HSE06 hybrid DFT predicts that polar orthorhombic (Pca21) HfO2 with Ce on 3.12% of the cation sites (stress-free, one quasi-random Hf31CeO64 cell, single domain, axis 1 the long one and 3 along the polarization as counted from fluorite) (remark: not checked against measurements) has a C44 of 98 GPa, a C55 of 89 GPa and a C66 of 132 GPa.

r2SCAN+rVV10 gives Al-doped polar orthorhombic (Pca2_1) Hf₀.₅Zr₀.₅O₂ with Al on 6.25% of cation sites, compensating vacancies on 1.56% and uncompensated vacancies on 3.12% of the O sites (fully relaxed (zero stress), one Hf₁₅Zr₁₅Al₂O₆₁ SQS realization, single ferroelectric domain, Voigt axes 1 ∥ long lattice vector and 3 ∥ P counted from fluorite) (remark: not checked against measurements) a C44 of 74 GPa, a C55 of 65 GPa and a C66 of 113 GPa.

HSE06 hybrid DFT gives the polar Pca2₁ phase of Hf₀.₅Zr₀.₅O₂ with 12.5 cat.% Ti (fully relaxed (zero stress), one Hf₁₄Zr₁₄Ti₄O₆₄ SQS realization, single ferroelectric domain, Voigt axes 1 ∥ long lattice vector and 3 ∥ P counted from fluorite) (remark: not checked against measurements) a C44 of 85 GPa, a C55 of 53 GPa and a C66 of 108 GPa.

r2SCAN meta-GGA gives lanthanum-doped ZrO₂ in the polar Pca2_1 phase, La on 6.25% of cation sites with compensating V_O on 1.56% of O sites (single-domain (111) epitaxial film at +2% in-plane biaxial strain, single Zr₃₀La₂O₆₃ SQS, 1 ∥ long axis, 3 ∥ polarization defined relative to the fluorite phase) (remark: not checked against measurements) a C44 of 71 GPa, a C55 of 43 GPa and a C66 of 77 GPa.

DFT-LDA predicts that polar orthorhombic (Pca21) Hf0.5Zr0.5O2 with Sr on 3.12% of the cation sites and compensating vacancies on 1.56% of the O sites ((001) film at +3% biaxial strain, one quasi-random Zr16Hf15SrO63 cell, single domain, axis 1 the long one and 3 along the polarization as counted from fluorite) (remark: not checked against measurements) has a C44 of 80 GPa, a C55 of 62 GPa and a C66 of 93 GPa.

HSE06 hybrid DFT gives polar orthorhombic (Pca21) Hf0.5Zr0.5O2 with Sr on 9.38% of the cation sites and compensating vacancies on 4.69% of the O sites (stress-free, one quasi-random Zr15Hf14Sr3O61 cell, single domain, axis 1 the long one and 3 along the polarization as counted from fluorite) (remark: not checked against measurements) a C44 of 73 GPa, a C55 of 54 GPa and a C66 of 82 GPa.

DFT (PBEsol) gives strontium-doped ZrO₂ in the polar Pca2_1 phase, Sr on 9.38% of cation sites with compensating V_O on 4.69% of O sites (fully relaxed (zero stress), one Zr₂₉Sr₃O₆₁ SQS realization, single ferroelectric domain, Voigt axes 1 ∥ long lattice vector and 3 ∥ P counted from fluorite) (remark: not checked against measurements) a C44 of 62 GPa, a C55 of 52 GPa and a C66 of 73 GPa.

DFT (PBEsol) predicts that strontium-doped ZrO₂ in the polar Pca2_1 phase, Sr on 3.12% of cation sites with compensating V_O on 1.56% of O sites (single-domain (111) epitaxial film at +3% in-plane biaxial strain, single Zr₃₁SrO₆₃ SQS, 1 ∥ long axis, 3 ∥ polarization defined relative to the fluorite phase) (remark: not checked against measurements) has a C44 of 53 GPa, a C55 of 22 GPa and a C66 of 58 GPa.

DFT (PBEsol) gives polar orthorhombic (Pca21) Hf0.5Zr0.5O2 with Ti on 9.38% of the cation sites (stress-free, one quasi-random Zr15Hf14Ti3O64 cell, single domain, axis 1 the long one and 3 along the polarization as counted from fluorite) (remark: not checked against measurements) a C44 of 79 GPa, a C55 of 73 GPa and a C66 of 116 GPa.

r2SCAN+rVV10 gives dysprosium-doped HfO₂ in the polar Pca2_1 phase, Dy on 18.8% of cation sites with compensating V_O on 4.69% of O sites (fully relaxed (zero stress), one Hf₂₆Dy₆O₆₁ SQS realization, single ferroelectric domain, Voigt axes 1 ∥ long lattice vector and 3 ∥ P counted from fluorite) (remark: not checked against measurements; the polar phase is strongly distorted) a C44 of 77 GPa, a C55 of 65 GPa and a C66 of 84 GPa.

HSE06 hybrid DFT predicts that polar orthorhombic (Pca21) HfO2 with Bi on 12.5% of the cation sites and compensating vacancies on 3.12% of the O sites (stress-free, one quasi-random Hf28Bi4O62 cell, single domain, axis 1 the long one and 3 along the polarization as counted from fluorite) (remark: not checked against measurements) has a C44 of 84 GPa, a C55 of 53 GPa and a C66 of 99 GPa.

DFT (PBEsol) gives Hf₀.₂₅Zr₀.₇₅O₂ in the polar orthorhombic phase (space group Pca2_1, No. 29) with uncompensated V_O on 6.25% of O sites (fully relaxed (zero stress), one Zr₂₄Hf₈O₆₀ SQS realization, single ferroelectric domain, Voigt axes 1 ∥ long lattice vector and 3 ∥ P counted from fluorite) (remark: not checked against measurements) a C44 of 80 GPa, a C55 of 86 GPa and a C66 of 121 GPa.